compound	symmetry	case	theory	remark	result
amorphous InGa3Zn2O8 with an amorphous Al2O3 overlayer	-	O atom (bonded to 1 H at 0.96 Å, 1 Al at 1.88 Å and 1 Ga at 1.97 Å; bonded to the added H; 0.4 Å into the amorphous Al2O3 from the interface) at an O vacancy with added 2 H (charge +2; 0.9 Å into the amorphous InGa3Zn2O8 from the interface) in a stack	HSE06 ΔSCF	atoms' shifts narrowly missed their lab check; one small model of the interface; includes a wider rearrangement of the stack; includes this model's interface dipole	O 1s BE shift (reference: mean peak position inside the amorphous InGa3Zn2O8, defect absent) 0.92 eV
gas-phase dissociative ionization e⁻ + Mo(C4H6)(CO)3 → Mo(CO)3⁺ + 1,3-C4H6 + 2 e⁻	-	ligand: butadiene	B2GP-PLYP-D3(BJ)//ωB97X-D3(BJ)	not checked against measurements	reaction threshold energy from thermochemistry at 0 K 10.71 eV
ZrO2:Y (Pca2₁, Y on 6.25% of cation sites, 1.56% of O sites vacant for charge balance), dopants filling adjacent (010) cation planes in turn	-	zero stress, Zr30Y2O63 supercell, homogeneous switching via Pbcm with O atoms crossing the cation planes	HSE06 on r2SCAN+rVV10 geometries	not checked against measurements	transition-state energy for polarization switching, relative to the initial polar state 166.0 meV per formula unit
a-In-Ga-O (cation ratio In:Ga = 3:1)	-	O atom (bonded to 1 In and 2 Ga; 4.00 Å from the defect) at interstitial H (charge -1; as H on metal; nearest metals In at 1.9 Å, In at 2.0 Å, In at 3.2 Å, In at 3.4 Å and In at 3.5 Å)	LAK on r2SCAN geometries	such values missed their lab check; a learned potential made the glass; usually not the lowest form at this charge	¹⁷O quadrupole coupling constant (C_Q) 5.50 MHz
regular O atom near the interface of amorphous Al2O3 on β-Ga2O3(-201)	-	1.4 Å into the amorphous Al2O3 from interface 1, total charge +1, reaction: O-H → H on another O, sought towards the channel's middle	r2SCAN + transition-state theory with a kT/h prefactor	one path at one site in one model; not checked against measurements	log10 kr (s⁻¹, ZPE-corrected, T = 125 °C) 8.4; log10 kr (s⁻¹, ZPE-corrected, T = 400 °C) 10.5
amorphous InGaZnO4	-	O atom (bonded to 1 In, 1 Ga and 2 Zn; 3.00 Å from the defect) at interstitial H (charge +1; as a hydroxyl; nearest metals Zn at 2.3 Å, Zn at 2.3 Å, Zn at 2.6 Å, Zn at 2.6 Å and In at 2.8 Å)	r2SCAN	such values missed their lab check; a learned potential made the glass	¹⁷O quadrupole coupling constant (C_Q) -3.69 MHz; EFG asymmetry parameter η 0.44
V_O near the a-SiO2/a-InGaZnO4 interface	-	0.3 Å deep in the a-SiO2 layer measured from interface 1, bonded to 1 In, 1 Si and 1 Zn	r2SCAN	one site in one model; a metastable level in HSE06; the same calculation in HSE06 missed its lab check	+1/0 trap level above the valence band edge of amorphous InGaZnO4 1.47 eV
amorphous 5:1:3 indium-gallium-zinc oxide	-	O atom (neighbours Zn at 1.95 Å (which has 4 O), Zn at 2.08 Å (5 O), In at 2.20 Å (5 O), In at 2.22 Å (6 O); 2.41 Å from the defect) at interstitial H (charge 0; as H on metal; nearest metals Zn at 1.8 Å, In at 2.0 Å, In at 2.7 Å, Zn at 2.9 Å and Zn at 3.6 Å)	LAK on r2SCAN geometries	a learned potential made the glass; the structure isn't a minimum in HSE06; this form is never the stable one in HSE06	s-projected atomic spin population (PAW sphere) 0.006 electrons; p-electron spin moment of the atom within its PAW sphere 0.153 electrons
one absorbed water molecule (undissociated or split into a hydroxyl pair) in an amorphous oxide with cation ratio In:Ga:Zn = 2:3:1	-	at a site beside a void where it rests at charge 0 as two hydroxyls, with O bonded to Ga at 1.85 Å, Ga at 2.09 Å, and O bonded to Ga at 1.91 Å, Zn at 2.09 Å	r2SCAN	a learned potential made the glass; not checked against measurements, and a related check on crystals missed; one site in one model	relative energy of the two-OH form (intact molecule taken as zero) -0.64 eV
cyclo[C(CHCH)CHCHCHCHCH](ads) + O(ads) → cyclo[C(CHC)CHCHCHCHCH](ads) + OH(ads) on Ru(10-15)	-	-	rev-vdW-DF2	-	length of the breaking C-H bond in the transition state 1.25 Å; forming H-O bond distance at the TS 1.35 Å; magnitude of the TS imaginary frequency with the slab atoms held fixed 1032 1/cm; net charge on the adsorbate at the saddle point (Bader partitioning) -1.46 e; E_ZPE(TS) − E_ZPE(IS) -0.11 eV
wurtzite ZnO doped with 50% Mg on the cation sites, with the dopants aligned in continuous columns along the c axis	-	relaxed lattice, Zn24Mg24O48 simulation cell, single ferroelectric domain	r2SCAN	not checked against measurements	piezoelectric tensor element e33 1.45 C m⁻²; piezoelectric tensor element e31 -0.63 C m⁻²; piezoelectric tensor element e15 -0.45 C m⁻²; effective thin-film piezoelectric coefficient e31,f -1.43 C m⁻²
1H-CaAlSi	P-6m2	r2SCAN structure	PBEsol	-	resistivity–mean free path product for transport along a, constant-λ approximation 15.8 ×10⁻¹⁶ Ω m²; resistivity–mean free path product for transport along c, constant-λ approximation 24.0 ×10⁻¹⁶ Ω m²; ρλ product (constant mean free path, from the direction-averaged conductivity) 17.8 ×10⁻¹⁶ Ω m²
CaGeO3 perovskite	Pnma	-	PBEsol	this method missed its lab check	calculated band gap 2.4 eV
the reaction Mo((CH3)3CN)(NH3)* → Mo((CH3)3CNH)(NH2)* on Mo/N-terminated β-Mo2N(001)	-	-	harmonic transition-state theory on optB88-vdW//rev-vdW-DF2	the same calculation in rev-vdW-DF2 missed its lab check on barriers	log10 of the forward rate coefficient in s⁻¹ at 200 °C -0.2; log10 of the forward rate coefficient in s⁻¹ at 300 °C 2.0; log10 of the forward rate coefficient in s⁻¹ at 400 °C 3.6
single Co adatom on free-standing pristine monolayer h-BN under 6% biaxial tensile strain	-	adsorption minimum, periodically repeated 72-atom sheet	r2SCAN+rVV10	-	absolute HOMO level on the vacuum scale, atom side -3.95 eV; E_LUMO vs. vacuum level on the side with the atom -2.19 eV
Pmn21-HfO2 (polar orthorhombic) as a freestanding (011) slab 5 cation layers thick	-	indices referred to a 3.4 × 5.1 × 3.8 Å cell, 1 F⁻ adsorbed on the positive surface and as many F substituting for O on the negative surface per 43 Å² cell	PBEsol on r2SCAN+rVV10 geometries	not checked against measurements	relative energy of the parent bulk polymorph, referenced to bulk monoclinic P21/c 115.1 meV per cation
N_O in the TiN(001)/a-ZrO2/TiN(001) stack with 5.2 excess O per nm²	-	in a-ZrO2, 9.7 Å from the outermost atomic plane of the electrode at interface 2, coordinated by 4 Zr, 8.6×10¹³ cm⁻²	LAK	one site in one model; the defect moves or rebonds away from this site; not checked against measurements	defect formation energy at the electrode Fermi level, referenced to N2 and O2 molecules 4.07 eV
reaction Ti(N(CH3)2)3* → Ti(N(CH3)2)2* + N(CH3)2* on Al-terminated γ-TiAl(110)	-	-	RPBE//rev-vdW-DF2	may include the slab's own magnetism; the program warned about an electronic state	activation barrier relative to the adsorbed reactant 1.06 eV
Al2O3 on As-terminated In0.5Ga0.5As(001)	-	Al atom (bonded to 5 O at 1.74 to 2.19 Å; 3.9 Å into the amorphous Al2O3 from the interface) in a stack	HSE06 ΔSCF	atoms' shifts narrowly missed their lab check; one small model of the interface; the alloy is an ordered stand-in; the frozen core made Al's shifts 12% off in test molecules	Al 2p core-level shift with respect to the mean binding energy in the a-Al2O3 interior 0.42 eV
gas-phase reaction ZnCl(NH2) → Zn(NH2) + Cl	-	-	a collision-limit estimate on ωB97M(2)//PBE0-D3(BJ)	not checked against measurements	upper-bound log10 k(p→∞) at 200 °C, with k in s⁻¹ -32.8; upper-bound log10 k(p→∞) at 300 °C, with k in s⁻¹ -24.2; upper-bound log10 k(p→∞) at 400 °C, with k in s⁻¹ -18.2
dangling bond on an In atom bonded to two P and one O, close to the interface of In-terminated InP(001) with HfO2	-	0.9 Å into the InP from interface 2, the lower cation-terminated (001) face of InP against HfO2, total charge +1, reaction: In-H + H in a bond of the channel → bare In + H2	r2SCAN	one path at one site in one model; the bonds that change differ from those named; the reactants have a lower arrangement; not checked against measurements	initial-state energy relative to an isolated neutral dangling bond, gas-phase H2 and a hole at the valence-band maximum of InP -0.35 eV
ZrO2 in the tetragonal P42/nmc structure with Lu replacing 6.25% of the cations, charge-balanced by vacancies on 1.56% of the O sites	-	relaxed lattice parameters and positions (zero stress), one Zr30Lu2O63 SQS, no configurational averaging	HSE06	not checked against measurements	ε∞ (mean) 4.68
amorphous 3:1:2 indium-gallium-zinc oxide	-	O atom (bonded to 1 In, 1 Ga and 1 Zn; 3.78 Å from the defect) at interstitial H (charge +1; as a hydroxyl; nearest metals Ga at 2.7 Å, In at 2.8 Å, In at 2.8 Å, In at 2.8 Å and Zn at 2.9 Å)	r2SCAN	not checked against measurements; a learned potential made the glass; includes a lasting rearrangement of the glass; without the cell's charged background, about 0.2 eV higher per unit of positive charge; with the core hole its sign may differ	initial-state O 1s core-level shift (CLS) from the mean O binding energy in the defect-free film -0.37 eV; defect-induced initial-state shift in the O 1s binding energy of the same atom 0.06 eV
Hf0.5Zr0.5O2 in the tetragonal P42/nmc structure with Ga replacing 6.25% of the cations, charge-balanced by vacancies on 1.56% of the O sites	-	+3% biaxial strain relative to the polar phase's (111) plane, lowest-energy orientation for this phase, one Hf15Zr15Ga2O63 SQS cell	r2SCAN+rVV10	not checked against measurements; the tetragonal cell is distorted, and is tetragonal only on average	shortest lattice parameter of the pseudocubic cell 5.095 Å; median of the three pseudocubic lattice parameters 5.108 Å; longest pseudocubic lattice constant 5.247 Å